According to LAK on r2SCAN geometries, a Zn atom (bonded to 4 O and 1 H; to 5 O without the defect; 2.02 Å from the defect) at an O vacancy with one H 3.7 Å away (charge +1; as H on metal; the missing O was bonded to 3 In and 2 Zn; the metals nearest to the vacant site are Zn at 2.2 Å, In at 2.2 Å, In at 2.3 Å, In at 2.5 Å and Zn at 2.5 Å) in amorphous InGaZnO_x (In/Ga/Zn molar ratio 2/1/3) (remark: such values missed their lab check; a learned potential made the glass) has a ⁶⁷Zn NQCC (C_Q) of -27.8 MHz. At the LAK on r2SCAN geometries level, a Zn atom (neighbours O at 1.83, 1.95 and 1.95 Å; nearest metal Zn at 2.76 Å; 3.89 Å from the defect) at an O vacancy (charge +2; the missing O was bonded to 2 Ga and 1 Zn; nearest metals Zn at 2.3 Å, Ga at 2.9 Å, Ga at 2.9 Å, Zn at 3.0 Å and Zn at 3.2 Å) in amorphous gallium zinc oxide with an atomic Ga:Zn ratio of 1:5 (remark: such values missed their lab check; a learned potential made the glass; includes a lasting rearrangement of the glass) shows a ⁶⁷Zn NQCC (C_Q) of 52.9 MHz and an asymmetry parameter η of the electric field gradient tensor of 0.53. At the HSE06 on r2SCAN geometries level, a Zn atom (bonded to 4 O; 3.90 Å from the defect) at interstitial H (charge -1; as a hydroxyl; nearest metals Zn at 2.4 Å, Zn at 2.4 Å, Zn at 2.7 Å, Zn at 2.7 Å and Zn at 3.0 Å) in amorphous indium zinc oxide with an atomic In:Zn ratio of 1:5 (remark: such values missed their lab check; a learned potential made the glass; it may ionize in a larger cell; metals trap two of the electrons, and in HSE06 such forms are almost never as stable as charge +1; includes a lasting rearrangement of the glass) shows a ⁶⁷Zn NQCC (C_Q) of 19.9 MHz. At the r²SCAN level, a Zn atom (bonded to 4 O at 1.93 to 2.09 Å) in amorphous indium zinc oxide with an atomic In:Zn ratio of 1:2 (pristine, quenched model 3) (remark: such values missed their lab check; a learned potential made the glass) shows a ⁶⁷Zn NQCC (C_Q) of -12.7 MHz and an asymmetry parameter η of the electric field gradient tensor of 0.40. According to LAK on r2SCAN geometries, a Zn atom (bonded to 4 O; 2.69 Å from the defect) at interstitial H (charge -1; as H on metal; nearest metals Zn at 1.7 Å, Zn at 1.8 Å, Zn at 2.3 Å, Zn at 2.4 Å and Zn at 2.7 Å) in amorphous gallium zinc oxide with an atomic Ga:Zn ratio of 1:1 (remark: such values missed their lab check; a learned potential made the glass; usually not the lowest form at this charge; includes a lasting rearrangement of the glass) has a ⁶⁷Zn NQCC (C_Q) of 13.8 MHz. At the r²SCAN level, a Zn atom (with a share of the trapped electrons; neighbours O at 2.10, 2.12 and 2.14 Å; nearest metal Ga at 2.43 Å; 4.0 Å from the defect) at interstitial H (charge -1; as a hydroxyl; nearest metals Ga at 2.4 Å, Zn at 2.7 Å, Ga at 2.8 Å, Ga at 3.0 Å and Ga at 3.0 Å) in amorphous gallium zinc oxide with an atomic Ga:Zn ratio of 2:1 (remark: such values missed their lab check; a learned potential made the glass; metals trap two of the electrons) shows a ⁶⁷Zn NQCC (C_Q) of -18.3 MHz and an asymmetry parameter η of the electric field gradient tensor of 0.85. At the LAK on r2SCAN geometries level, a Zn atom (bonded to 4 O; 2.85 Å from the defect) at interstitial H (charge +1; as a hydroxyl; nearest metals Zn at 2.4 Å, Zn at 2.4 Å, Zn at 2.4 Å, Ga at 2.6 Å and Zn at 2.8 Å) in amorphous gallium zinc oxide with an atomic Ga:Zn ratio of 1:2 (remark: such values missed their lab check; a learned potential made the glass; includes a lasting rearrangement of the glass) shows a ⁶⁷Zn NQCC (C_Q) of 23.8 MHz. According to r²SCAN, a Zn atom (bonded to 5 O; 2.51 Å from the defect) at two interstitial H from a split H2 (charge 0; as one H on metal and a hydroxyl; the metals nearest to either H are Zn at 1.7 Å, Zn at 1.8 Å, Ga at 2.3 Å, Zn at 2.5 Å and In at 2.7 Å) in amorphous InGaZnO_x (In/Ga/Zn molar ratio 1/3/6) (remark: such values missed their lab check; a learned potential made the glass; the sign means little, as η is near 1) has a ⁶⁷Zn NQCC (C_Q) of -8.7 MHz and an asymmetry parameter η of the electric field gradient tensor of 0.98. At the HSE06 on r2SCAN geometries level, a Zn atom (bonded to 4 O; 2.64 Å from the defect) at interstitial H (charge -1; as a hydroxyl; nearest metals Zn at 2.5 Å, Zn at 2.6 Å, Zn at 2.7 Å, Zn at 2.7 Å and Zn at 2.8 Å) in amorphous indium zinc oxide with an atomic In:Zn ratio of 1:3 (remark: such values missed their lab check; a learned potential made the glass; it may ionize in a larger cell; metals trap two of the electrons, and in HSE06 such forms are almost never as stable as charge +1; includes a lasting rearrangement of the glass) shows a ⁶⁷Zn NQCC (C_Q) of 15.0 MHz. At the r²SCAN level, a Zn atom (bonded to 4 O; 3.80 Å from the defect) at an O vacancy with one H 4.0 Å away (charge -1; as H on metal; the missing O was bonded to 2 In and 1 Ga; the metals nearest to the vacant site are Zn at 1.7 Å, In at 2.0 Å, In at 2.5 Å, Zn at 3.0 Å and Ga at 3.5 Å) in amorphous InGaZnO₄ quenched at 270 K/ps (remark: such values missed their lab check; a learned potential made the glass; it may ionize in a larger cell; metals trap two of the electrons, and in HSE06 such forms are almost never as stable as charge +1) shows a ⁶⁷Zn NQCC (C_Q) of -12.9 MHz and an asymmetry parameter η of the electric field gradient tensor of 0.57. According to LAK on r2SCAN geometries, a Zn atom (neighbours O at 1.99, 1.99, 2.01 and 2.08 Å; nearest metal Ga at 2.80 Å; 2.92 Å from the defect) at interstitial H (charge +1; as a hydroxyl; nearest metals Ga at 2.5 Å, Ga at 2.5 Å, Zn at 2.9 Å, In at 3.0 Å and In at 4.0 Å) in amorphous In-Ga-Zn oxide (In:Ga:Zn = 1:2:1) (remark: such values missed their lab check; a learned potential made the glass; includes a lasting rearrangement of the glass; the sign means little, as η is near 1) has a ⁶⁷Zn NQCC (C_Q) of -19.7 MHz and an asymmetry parameter η of the electric field gradient tensor of 0.96. At the r²SCAN level, a Zn atom (bonded to 4 O at 1.89 to 2.05 Å) in amorphous InGaZnO_x (In/Ga/Zn molar ratio 2/1/2) (pristine, quenched model 6) (remark: such values missed their lab check; a learned potential made the glass) shows a ⁶⁷Zn NQCC (C_Q) of -25.7 MHz and an asymmetry parameter η of the electric field gradient tensor of 0.42.